Calculated properties

formula, case, functional, remark, result
a-InGaZnO4 at a low density of 4.75 g/cm³, "In atom (neighbours O at 2.02, 2.06, 2.07 and 2.11 Å; nearest metal Ga at 3.13 Å; 2.48 Å from the defect) at an O vacancy (charge +2; the missing O was bonded to 1 In and 2 Ga; nearest metals In at 2.5 Å, Ga at 2.6 Å, Ga at 2.8 Å, Zn at 3.3 Å and Zn at 3.3 Å)", r2SCAN ΔSCF, "not checked against measurements; a learned potential made the glass; without the cell's charged background, about 0.2 eV higher per unit of positive charge", ΔE_B(In 3d) with respect to the pristine-film In average 0.85 eV
perovskite-phase KNbO3, "(001) film at -3% biaxial strain, space group P4mm, pseudocubic axes a ≤ b", GGA-PBEsol, not checked against measurements, unit-cell edge length a 3.885 Å; lattice constant b 3.885 Å; c 4.198 Å; V_f.u. 63.35 Å3; avg. ∠M–X–M (X = anion linking MX₆ octahedra) 170.2 °
amorphous In-Ga-Zn oxide (In:Ga:Zn = 1:3:6), "Zn atom (bonded to 4 O; 2.09 Å from the defect) at an O vacancy holding two H (charge +2; as one H on metal and a hydroxyl; the missing O was bonded to 1 Ga and 3 Zn; nearest metals Ga at 1.7 Å, Zn at 2.0 Å, Zn at 2.1 Å, Zn at 2.4 Å and Ga at 3.3 Å)", r²SCAN, "not checked against measurements; a learned potential made the glass; includes a lasting rearrangement of the glass; without the cell's charged background, about 0.2 eV higher per unit of positive charge; with the core hole its sign may differ", "initial-state Zn 1s core-level binding energy shift relative to the Zn average in the defect-free film 0.68 eV; initial-state contribution to the Zn 1s binding energy shift, referenced to the same atom with no defect present -0.03 eV"
BN* dissociation to B* and N* on the Al-terminated Al3Ta(110) surface, -, rev-vdW-DF2, -, B-N bond length in the transition state (breaking bond) 2.41 Å; TS imaginary mode frequency with a frozen slab (absolute value) 160 cm-1; ΔZPE‡ (forward) -0.07 eV
one additional O atom incorporated in an amorphous WSi2 matrix, "in one cell, at the most stable site, with nearby atoms Si 1.76, Si 1.77, Si 1.77 Å away, without zero-point energy", PBEsol on rescaled r2SCAN geometries, not checked against measurements; a learned potential made the glass, energy change per atom on dissolving from triplet O2 gas into the most stable site -3.35 eV
CH3C* → CH2C* + H* on Ir(111), -, r2SCAN+rVV10//rev-vdW-DF2, not checked against measurements, "reaction energy relative to isolated adsorbed species, without coadsorbate interactions 0.08 eV"
ZnO (P63mc) with I on 6.25% of the O sites (2.6×10²¹ cm⁻³), "periodic array of neutral dopants, at the undoped r2SCAN lattice, no spin-orbit coupling", r²SCAN, not checked against measurements, "E_V(doped) − E_V(undoped) with the host cores aligned 0.111 eV; retained spectral weight at the valence band maximum (VBM) 65 %; I contribution to the valence band maximum 16 %; change in CBM energy due to doping, with the host atom cores as reference -0.026 eV; spectral weight retained by the conduction band edge 85 %; I-projected weight of the conduction-band edge 1.8 %"
reactant complex of the gas-phase reaction Zr(N(CH3)2)4 + Si(NH2)4 → Zr(NHSi(NH2)3)(N(CH3)2)3 + HN(CH3)2, singlet; second reactant: a molecular model of an amino group; surface modeled: silicon nitride, PW6B95-D3(BJ)//ωB97X-D3(BJ), not checked against measurements, enthalpy at 298 K with respect to the infinitely separated reactants -77.7 kJ/mol